{"compound": "Y2InZrN2", "space_group": "P63/mmc", "system": "(10-10) surface", "method": "GGA-PBEsol", "work function φ [eV]": 3.1}
{"compound": "(210)-oriented Ga12N14O2Zn5 surface", "space_group": "Pm", "method": "r²SCAN", "E_surf [J m-2]": 1.6}
{"compound": "Ti4Cu2O", "space_group": "Fd-3m", "method": "r²SCAN", "density ρ [g/cm³]": 6.02, "decomposition energy (negative if stable) [meV per atom]": -37, "atomisation energy per atom [eV per atom]": 5.17, "density of states at the Fermi level [per eV per atom]": 0.57}
{"compound": "(411)-oriented Ge4Li4Nd3 surface", "space_group": "Immm", "method": "r²SCAN", "E_surf [J m-2]": 1.1}
{"compound": "HfOS", "space_group": "P213", "system": "temperature: 300", "method": "Boltzmann equation in r2SCAN", "κl,avg (300 K, phonon BTE, r2SCAN) [W/m·K]": 9.11, "κ_lat along the lowest-conductivity axis (T = 300 K, r²SCAN) [W/m·K]": 9.10, "max/min LTC anisotropy at 300 K (DFT-r2SCAN + BTE)": 1.00, "mean phonon Γ/ω at 300 K (r2SCAN BTE) [%]": 0.76, "wave-like tunneling fraction of the lattice thermal conductivity at 300 K from the Boltzmann transport equation with r2SCAN [%]": 1.29}
{"compound": "SrN2", "space_group": "I4/mmm", "method": "r²SCAN", "largest local moment [μB]": 0.27, "spontaneous magnetization [T]": 0.00, "abs((N_↑ − N_↓)/(N_↑ + N_↓)) at EF [%]": 0.00, "energy by which FM order is favored over the best competing order [meV per magnetic atom]": -65}
{"compound": "NaLaHg2Ti4O12", "space_group": "Imm2", "method": "r2SCANh", "high-frequency dielectric constant ε∞": 5.83, "minimum optical phonon frequency at q = 0 [cm-1]": 36, "highest optical phonon frequency for q → 0 including the nonanalytic term [cm-1]": 804}
{"compound": "(10-13)-oriented B9Br8N9Ni4 surface", "space_group": "P3m1", "method": "r2SCAN+rVV10", "remark": "may be polar", "E_surf [J m-2]": 1.1}
{"compound": "NbV2", "space_group": "Fd-3m", "system": "spin-orbit: if heavy", "method": "anisotropic Eliashberg theory in r2SCAN", "Tc (anisotropic Eliashberg, r2SCAN, any SOC correction included) [K]": 14.5}
{"compound": "BiIn7Sb2Te6", "space_group": "C2", "method": "HSE", "formation energy from the elements [eV per atom]": -0.3}
{"compound": "O7Sc3Ta", "space_group": "Cm", "method": "r²SCAN", "net spin moment [μB per atom]": 0.0}
{"compound": "BePt3Th", "space_group": "P4mm", "method": "GGA-PBEsol", "net spin moment [μB per atom]": 0.0}
{"compound": "BaCdS2", "space_group": "R-3m", "method": "HSE06+D3", "formation energy from the elements [eV per atom]": -1.5}
{"compound": "S4Zr3", "space_group": "Cmmm", "method": "r²SCAN", "incompressibility [GPa]": 103}
{"compound": "Ta3Rh3Sb4", "space_group": "I-43d", "method": "r²SCAN", "cell volume per atom [Å^3/atom]": 19}
{"compound": "Co4CuInSe8", "space_group": "F-43m", "method": "r²SCAN", "rigidity modulus [GPa]": 44, "elastic modulus [GPa]": 113}